First-principles data

| compound | space group | case | theory | average distance between the defect N atom and 3 neighboring C atoms [Å] |
|---|---|---|---|---|
| cubic carbon | Fd-3m | substitutional nitrogen impurity, -1 charge state, C_3v configuration | RPBE at r2SCAN's lattice | 1.445 |